Computed values

[PBEsol on rescaled r2SCAN geometries] cubic molybdenum (Mo) in Im-3m, substitutional Cl-S pair (both on Mo sites), 108-atom host supercell (remark: not checked against measurements; the two sharing one site, which wasn't tried, may be lower; only an order of magnitude, with no vibrational entropy): base-10 logarithm of the mass-action constant for pair formation at 100 °C (dilute solution, concentrations per host atom) = 9.0, base-10 logarithm of the mass-action constant for pair formation at 400 °C (dilute solution, concentrations per host atom) = 4.9
[PBEsol on rescaled r2SCAN geometries] cubic cobalt metal (Co) in Fm-3m, Mn_Co-C_i pair, 108-atom host supercell (remark: not checked against measurements; only an order of magnitude, with no vibrational entropy): base-10 logarithm of the mass-action constant for pair formation at 100 °C (dilute solution, concentrations per host atom) = 2.6, base-10 logarithm of the mass-action constant for pair formation at 400 °C (dilute solution, concentrations per host atom) = 1.9
[r2SCAN] Ru in P63/mmc, Cu-Cl pair (Cu on Ru's site and Cl off-centre on a vacant Ru site), 96-site supercell (remark: not checked against measurements; may include binding to the vacancy beside Cl; only an order of magnitude, with no vibrational entropy): base-10 logarithm of the mass-action constant for pair formation at 100 °C (dilute solution, concentrations per host atom) = 5.9, base-10 logarithm of the mass-action constant for pair formation at 400 °C (dilute solution, concentrations per host atom) = 3.7
[RPBE on rescaled r2SCAN geometries] cubic aluminium (Al) in Fm-3m, substitutional Mn-Ti pair (both on Al sites), 108-atom host supercell (remark: not checked against measurements; may not be converged with the k-mesh; only an order of magnitude, with no vibrational entropy): base-10 logarithm of the mass-action constant for pair formation at 100 °C (dilute solution, concentrations per host atom) = 2.1, base-10 logarithm of the mass-action constant for pair formation at 400 °C (dilute solution, concentrations per host atom) = 1.8
[RPBE on rescaled r2SCAN geometries] Cu in Fm-3m, Rh-N pair (Rh on Cu's site and interstitial N), 108-site supercell (remark: not checked against measurements; only an order of magnitude, with no vibrational entropy): base-10 logarithm of the mass-action constant for pair formation at 100 °C (dilute solution, concentrations per host atom) = 2.9, base-10 logarithm of the mass-action constant for pair formation at 400 °C (dilute solution, concentrations per host atom) = 2.1